DFT results

At the PBEsol level, the (100) surface of K3F2Br (Immm) (12.8 Å film) shows a surface energy of 0.28 J/m2.

At the r2SCAN level, a Sb_Ta center in trigonal tantalum disilicide (P3112) (1 in 9) shows a lattice constant a of 4.802 Å, a lattice constant c of 6.677 Å, a mean distance from the doped site to its 10 nearest neighbours of 2.831 Å and a change in volume per atom of 3.066 %.

As measured, bulk ZrS3 (ZrSe3 type, P21/m) has a smallest direct gap of 2.57 eV (single crystal, E perpendicular to b, optical absorption). According to HSE06@PBE, a free-standing 2D crystal of monoclinic zirconium trisulfide (P21/m) (1 layer) has a theoretical smallest direct gap of 2.185 eV.

At the PBEsol level, the (10-10) face of trigonal ScAl5N6 (scandium aluminum nitride) (P31m) (9.6 Å film) shows an electron affinity of 3.06 eV.

According to HSE06, the (100) face of orthorhombic Ta-W-Mo compound Ta3W2Mo3 (Immm) (8.0 Å film) has a theoretical band gap of 0.00 eV.

According to HSE06, S substituting for Te in Zr3Te (P4/mmm) (1 in 8) has a density of states within about 0.4 eV of the Fermi level of 0.622 states/eV per atom.

At the HSE06 level, B substituting for C in Cr2GaC MAX phase (P63/mmc) (25% B) shows a density of states within about 0.4 eV of the Fermi level of 0.245 states/eV per atom, a spin polarisation near the Fermi level of 19.54 %, a net spin moment of the cell of 20.08 μB and a largest spin moment on one atom of 2.800 μB.

According to LAK, orthorhombic ordered Li4OBr1.5Cl0.5 (Amm2) (remark: doubtful: it includes the strain energy of another functional's geometry) has a formation energy of -1.97 eV/atom.